DFT results

Crystal  Symmetry  Case  Functional  Remark  Result
C-type (bixbyite) In2O3(111) without adsorbates  -  Si atom (in H2ISi; bonded to 2 H and I, and to O of the surface) of reacted SiH2I2 (split into H2ISi (on O) and I (on In)), coverage 0.56 per nm²  r2SCAN+rVV10  other products may be lower  Si–H bond length 1.47 Å; Si–I bond length 2.54 Å; Si(adsorbate)-O(surface) bond distance 1.62 Å; height along the surface normal, measured from the adsorbate-free slab's topmost heavy atom 1.7 Å
isolated Ni adatom on single-layer hexagonal BN  -  -  DFT (PBEsol)  the same calculation in r2SCAN+rVV10 missed its lab check on barriers  adatom migration barrier for hopping in the most favorable direction 0.331 eV
α-cristobalite SiO2(101) slab bearing 4.9 single silanols (≡Si-OH) per square nanometer of surface  -  band of the antisymmetric C-H stretch of CH2 bonded to two C (one mode per cell) at the reacting site after the step Ru(chd)(CO)3 → Ru(chd)(CO)2* + CO (chd = 1,3-cyclohexadiene), 1.6 nm² cell  rev-vdW-DF2  the product may have lower forms  average bond length for the stretching mode 1.103 Å
monoclinic HfO2  P21/c  Os on Hf's site, charge -3, spin 1/2, about C1 symmetry, nucleus: Os with 4 O at 1.97 to 2.09 Å and 1 Hf at 2.62 Å, part of the defect and with the most spin  HSE06 hybrid DFT  transition-metal guests' couplings missed their lab check; this charge is never the stable one; much of the isotropic part may be the PAW potential's error; the PAW potential made test molecules' isotropic parts too large; the orbital term is left out, and may be large; the isotropic part lacks core polarization; in a test radical the isotropic part was over 25% off the all-electron value  isotropic part of the ¹⁸⁹Os hyperfine tensor -287 MHz
Cl-covered Si(111) at 2.6 Cl atoms/nm², starting from the clean (2×2) reconstruction with adatoms and rest atoms  -  1.53 nm² cell  HSE06//r2SCAN+rVV10  a rebuilt layer, which a real surface needn't reach; r2SCAN+rVV10 missed its lab check on level shifts  E_VBM − E_vac for the upper half of the slab -5.27 eV; lowest unoccupied state in the upper half of the slab, referenced to the vacuum level -4.36 eV
Si-O scission by HF2⁻(aq) in Si(CH2CH2CF3)(CH3)2-OSiH3 (silylated oxide/low-k cluster model)  -  3 further explicit waters, etchant at 1 mol/L, associative path  ωB97M-V/SMD//B3LYP-D4  this method missed its lab check  electronic part (gas phase) of the Gibbs activation barrier at 25 °C -41.9 kJ mol⁻¹; continuum solvation contribution to the Gibbs energy of activation at 25 °C 62.6 kJ mol⁻¹; zero-point correction to the Gibbs free energy barrier at 25 °C 7.1 kJ mol⁻¹; thermal enthalpy contribution to ΔG‡ at 25 °C -0.1 kJ mol⁻¹; entropy correction (-TΔS) to the Gibbs activation energy at 25 °C 56.7 kJ mol⁻¹
clean (10-10) surface of GaN  -  surface Ga atom (bonded to 3 N, and to Cl of the adsorbate; 0.1 Å below the adsorbate-free surface's top heavy atom; Ga-N 1.89 to 1.99 Å, Ga-adsorbate Cl 2.25 Å; one of 2 alike) beside intact adsorbed TaCl5, coverage 1.01 per nm²  PBEsol ΔSCF on r2SCAN+rVV10 geometries  its lab check passed, but had no case like this; partly dissociated, with a bond stretched by over 18%  binding energy offset of the gallium 2p3/2 photoemission peak from the substrate's own peak 0.87 eV
low-density non-crystalline InGaZnO4 (mass density 4.75 g/cm³)  -  O atom (bonded to 1 In and 3 Zn; to 1 In and 2 Zn without the defect; 3.37 Å from the defect) at two interstitial H from a split H2 (charge 0; as one H on metal and a hydroxyl; the metals nearest to either H are Zn at 1.9 Å, In at 1.9 Å, Ga at 2.4 Å, In at 2.5 Å and Zn at 3.2 Å)  HSE06 on r2SCAN geometries  such values missed their lab check; a learned potential made the glass  ¹⁷O quadrupolar coupling constant C_Q -1.18 MHz
AlN(0001):F (3 F per 4 top Al) + 4.0 HF nm⁻²  -  1.00 nm² cell  r2SCAN+rVV10  a rebuilt layer, which a real surface needn't reach; from a provisional projection; the polar slab has an unscreened field  avg. F-Al ICOHP (added F bonded to 2 Al, ≥1 of them over 0.6 Å above it) -5.19 eV; mean ICOBI bond order of F–Al bonds for an added F atom bound to 2 Al with at least one of them over 0.6 Å higher than itself 0.38
Tm-doped antipolar orthorhombic Pbca ZrO2 with 18.8% Tm on the cation sites and 4.69% charge-compensating O vacancies on the O sites  -  stress-free, one quasi-random Zr26Tm6O61 cell  r2SCAN meta-GGA  not checked against measurements; the polar phase is strongly distorted; a more distorted form of the stress-free antipolar phase is lower  energy above the polar orthorhombic phase (Pca2_1) 4.2 meV per formula unit
CH3CH(CH3)OH* dissociation to CH3CH(CH2)OH* and H* on the Ir(111) surface with 1.9 preadsorbed EtCp ligands per nm²  -  1.61 nm² cell  harmonic transition-state theory on r2SCAN+rVV10//rev-vdW-DF2  the same calculation in rev-vdW-DF2 missed its lab check on clean surfaces' barriers; may be too fast, as any rise to the separated fragments isn't counted  base-10 logarithm of the forward reaction rate constant in s⁻¹ at 200 °C 5.1; base-10 logarithm of the forward reaction rate constant in s⁻¹ at 300 °C 6.3; base-10 logarithm of the forward reaction rate constant in s⁻¹ at 400 °C 7.1
amorphous indium gallium zinc oxide with an atomic ratio of In:Ga:Zn = 5:1:6  -  O atom (bonded to 3 In and 1 Zn; 2.65 Å from the defect) at an O vacancy holding one H (charge -1; as H on metal; the missing O was bonded to 3 In and 1 Ga; nearest metals In at 2.2 Å, In at 2.6 Å, Ga at 2.7 Å, In at 2.8 Å and In at 3.3 Å)  LAK on r2SCAN geometries  such values missed their lab check; a learned potential made the glass; it may ionize in a larger cell; metals trap two of the electrons, and in HSE06 such forms are almost never as stable as charge +1  ¹⁷O quadrupolar coupling constant C_Q 1.14 MHz
near-interface H interstitial at Al2SiO5 on GaN(0001)  -  5.0 Å into the amorphous Al2SiO5 from interface 1, the Ga face, (0001), of GaN against Al2SiO5, bonded to 1 O at charge +1, bonded to 1 Si at charge -1  HSE06 hybrid DFT  one site in one model  M_tot (spin) for charge state -1 0.00 μB; nearest-neighbor distance of the H atom, to Si, charge state -1 1.437 Å; net atomic charge on the H atom from IAO population analysis, charge state -1 -0.09 e
formation of NiCl* and Cl* from NiCl2* on the Ni/Si-terminated NiSi(111) slab at an initial coverage of 2.6 Si* per nm²  -  1.16 nm² cell  r2SCAN+rVV10//rev-vdW-DF2  this method puts whole depositions too far uphill; it may split as it lands  ΔE of reaction with adsorbates at infinite separation -0.63 eV
ditantalum nitride (Ta2N)  P-31m  interstitial Ir (Ir_{i}) diffusion  r2SCAN meta-GGA  not checked against measurements; a lower, disordered structure isn't counted  activation energy for migration within the (001) plane 1.20 eV; barrier to long-range 3D migration 1.98 eV; solution energy at the highest saddle point, relative to bulk Ir 7.66 eV
F_O in amorphous Ga-Zn oxide (Ga:Zn = 2:1)  -  at an O site originally bonded to Ga at 1.82 Å, Ga at 1.95 Å, Zn at 1.98 Å  DD-PBE0  a learned potential made the glass; not checked against measurements; one site in one model; includes a lasting rearrangement of the glass  (+/-) defect level below the bottom of the conduction band 0.39 eV
single interstitial Mo atom in a-ZrO2  -  mean over cells' lowest sites  r2SCAN+rVV10 on r2SCAN geometries  not checked against measurements; a learned potential made the glass  (6+/5+) defect level above the top of the valence band 1.15 eV; (5+/4+) defect level above the top of the valence band 1.60 eV; (4+/3+) defect level above the top of the valence band 2.32 eV
amorphous In-Ga-Zn oxide (In:Ga:Zn = 2:3:1)  -  O atom (bonded to 2 In and 1 Ga at 1.86 to 2.16 Å), defect-free, quenched sample 6  r2SCAN meta-GGA  such values missed their lab check; a learned potential made the glass  ¹⁷O quadrupolar coupling constant C_Q 3.25 MHz; η_Q 0.33
clean wurtzite ZnO(10-10)  -  C atom (in C4H13N2Si; bonded to 3 H and N; one of 4 alike) of the adsorbed product of the step SiH(NMe2)3 → SiH(NMe2)2* + NMe2*, coverage 0.75 per nm²  PBEsol ΔSCF on r2SCAN+rVV10 geometries  not checked against measurements; the product may have lower forms  ΔE_B(C 1s) relative to gas-phase 3DMAS (C bound to 3 H and N) 0.58 eV
dititanium nitride (Ti2N)  P4_2/mnm  vacancy-assisted Rh migration, on Ti's site, paired with a vacancy of Ti  r2SCAN meta-GGA  -  Rh magnetic moment at the saddle point 0 μB; relaxation volume ΔV_rel at the transition state -3.5 Å³; shortest Rh-N interatomic distance at the saddle point 2.06 Å
clean rutile GeO2 (110) surface  -  ordered monolayer of the amine C6H7N (R-NH2 → RNH2*, R = phenyl), 3.74 molecules per nm², 2 per cell  rev-vdW-DF2  this kind of calculation missed its lab check; sensitive to the slab's thickness; such changes were mostly too negative; not every molecule is bonded to the surface  vacuum level shift ΔE_vac on coating, excluding band bending -2.84 eV
the aqueous cleavage of the Si-Si bond of SiHF2-SiH3 (a cluster model of silicon) by NH2O⁻  -  3 further explicit waters, etchant at 1 mol/L, associative path  ωB97M-V/SMD//B3LYP-D4  this method missed its lab check; in ωB97M-V/SMD it lies below a neighboring minimum, so is no barrier from that side  Gibbs energy of the Si–O bond-forming transition state (TS2) at 25 °C measured from the reactants at infinite separation -21.3 kJ mol⁻¹; ΔG‡ for H transfer via TS3 measured from the separated reactants at 25 °C -17.0 kJ mol⁻¹
amorphous indium gallium zinc oxide with an atomic ratio of In:Ga:Zn = 2:1:3  -  O atom (bonded to 2 In, 1 Ga and 1 Zn; 3.15 Å from the defect) at an O vacancy (charge 0; the missing O was bonded to 2 In and 2 Zn; nearest metals In at 1.3 Å, Zn at 2.1 Å, In at 2.4 Å, Zn at 3.1 Å and Zn at 3.1 Å)  HSE06 on r2SCAN geometries  such values missed their lab check; a learned potential made the glass  ¹⁷O quadrupolar coupling constant C_Q -2.67 MHz
Re  P63/mmc  F trapped at a vacancy, F next to 3 Re, including the vacancy's formation, F taken from HF with release of H2  RPBE on rescaled r2SCAN geometries  not checked against measurements  solution energy without ZPE correction 4.70 eV; solution energy including r2SCAN zero-point energy 4.65 eV